Calculated properties

compound	space group	case	experiment	theory	surface energy [J/m²]
CaVO2	R-3m	(21-34) surface, ending in CaVO2 over CaVO2	-	r²SCAN+U	1.54
SiAs4Se8	F-43m	(100) surface, ending in As2Se4 over Si	-	r²SCAN+rVV10	0.26
Co1 P1 Zr2(0 0 1) surface	P2_1/m, #11	terminated by Zr over P	-	r²SCAN	2.02
Cu2Sb	P4/nmm	(100) surface, ending in Cu2Sb over Cu2Sb	-	r²SCAN	0.87
ZnSc2O4 spinel(1 0 0) surface	-	terminated by half a plane of Zn over Sc2O4	-	r²SCAN	1.26
zinc-blende indium(III) arsenide(1 1 0) surface	F-43m, #216	terminated by InAs over InAs	surface energy 0.43 J/m² (single crystal, (110) face, indentation)	r²SCAN+rVV10	0.69
Sb3 Sc1 Sr3(1 0 0) surface	P2_1/c, #14	terminated by SrSb over Sr	-	r²SCAN+rVV10	0.64
Heusler Co2HfGa(1 1 1) surface	-	terminated by half a plane of Hf over Co	-	r²SCAN	2.65
Ca3 Fe2 Mn1 O8(1 0 0) surface	P2_1, #4	terminated by 2 O over O	-	r²SCAN+U	1.42
O5 Sc2 Ti1(1 1 0) surface	Cmc2_1, #36	terminated by 2 O over O	-	r²SCAN	0.93
La2CuO4	Cmce	(110) surface, ending in half a plane of Cu over La	-	r²SCAN	1.04
Ag2 La1(0 0 1) surface	Imma, #74	terminated by La over 2 Ag	-	r²SCAN	1.16